| formula | space group | functional | L* value | CIELAB a* | b* (CIELAB color) | CIELAB chroma C* |
|---|---|---|---|---|---|---|
| Sc4Mg3Al | R-3m | r2SCAN | 80 | 0.00 | -1 | 1 |
| orthorhombic Cu<sub>3</sub>Au<sub>8</sub>Zn<sub>2</sub> | Cmmm | r2SCAN | 87 | 3 | 13 | 13 |
| rhombohedral ScCu<sub>9</sub>Ga<sub>2</sub> | R-3m | r2SCAN | 85 | 2 | 3 | 4 |
| tetragonal PtCu<sub>2</sub>Au | P4/mmm | r2SCAN | 83 | -1 | 5 | 5 |
| tetragonal TiRuPtGa | I-4m2 | r2SCAN | 77 | 1 | -4 | 4 |
| monoclinic Ra<sub>3</sub>Mg<sub>2</sub>As<sub>4</sub> | C2/m | r2SCAN+rVV10 | 64 | -2 | -4 | 4 |
| orthorhombic Mg<sub>8</sub>RhIn<sub>2</sub> | Immm | r2SCAN | 87 | 1 | -1 | 1 |
| BaLaPt2Sb2 | P-3m1 | r2SCAN+rVV10 | 66 | 5 | 9 | 10 |
| Zr3N2 | P-3m1 | r2SCAN | 82 | -7 | 8 | 11 |
| V2Pd3 | I4/mmm | r2SCAN | 81 | 1 | 1 | 2 |
| triclinic C<sub>16</sub>H<sub>6</sub>CuN<sub>8</sub> | P-1 | r2SCAN+rVV10 | 37 | 4 | 4 | 5 |
| hexagonal BaAu<sub>6</sub>Sn<sub>4</sub> | P-6 | r2SCAN | 85 | 0.00 | 6 | 6 |